| compound | symmetry | functional | result | measured |
|---|---|---|---|---|
| Ba2SiSe4 | P2_1/m | DFT-r2SCAN | net moment 0.00 μB/atom | - |
| ScZr2Po6 | P-31m | r2SCAN+rVV10 | density 8.27 g/cm³; energy above competing phases 8 meV/atom; cohesive energy 4.23 eV/atom; states at Fermi level 0.25 per eV per atom | - |
| NbBrCl | P-1 | HSE06+D3 | computed least direct gap 1.04 eV; density 5.49 g/cm³; energy above competing phases 80 meV/atom | - |
| Ba3Al2Si2 | Immm | r2SCAN+rVV10 | energy of formation -0.47 eV/atom | - |
| crystal of GaP strained to +0.6% and doped with 1×10¹³ magnesium atoms per cubic centimeter | - | VASP (PBEsol) | binding energy 42.7 meV; rms radius 2.61 nm | - |
| CeFe2Ge2(001) slab | I4/mmm | RPBE | adsorption energy of O by RPBE -1.46 eV | - |
| Ca2(O2)Cl2 | C2/m | optB86b-vdW | density 2.63 g/cm³; energy above competing phases 102 meV/atom | - |
| orthorhombic perovskite CaZrO3 | - | r2SCAN+rVV10 | density 4.65 g/cm³; energy above competing phases -20 meV/atom; cohesive energy 7.00 eV/atom | density 4.621 g/cm³ (perovskite type, X-ray cell volume) |